DFT results

HSE06 predicts that a (010) slab of ordered AlP0.6As0.4 in No. 8 (film 3.9 angstroms in thickness) has an E_vac − E_VBM of 6.37 eV. PBEsol predicts that a (010) slab of K2Cd3SnP4 in No. 8 (film 8.6 angstroms in thickness) has an E_vac − E_VBM of 4.23 eV. HSEsol predicts that a (010) slab of CsRbHOCl in No. 8 (film 10.8 angstroms in thickness) has an E_vac − E_VBM of 4.92 eV. SCAN+rVV10 predicts that a 2D sheet of PbBi2Po4 in No. 166 (1 monolayer) has an E_vac − E_VBM of 4.97 eV. r2SCAN gives a (11-20) slab of NaMgCuF6 in No. 149 (film 10.3 angstroms in thickness) (remark: doubtful: the run may have ended in a false, metastable or unconverged electronic or spin state) an E_vac − E_VBM of 8.68 eV. PBEsol predicts that a (110) slab of YTaO4 (yttrium orthotantalate) in No. 31 (film 9.7 angstroms in thickness) (remark: doubtful: the cells may differ in a second way, such as a distortion that only some of them made, so their differences needn't come from the stated change) has an E_vac − E_VBM of 5.80 eV. r2SCAN+D3(BJ)-ATM predicts that a (100) slab of orthorhombic lithium indium disulfide (film 3.4 angstroms in thickness) has an E_vac − E_VBM of 6.39 eV. HSE06 predicts that a (110) slab of lautite (CuAsS) in No. 62 (film 5.3 angstroms in thickness) has an E_vac − E_VBM of 5.79 eV.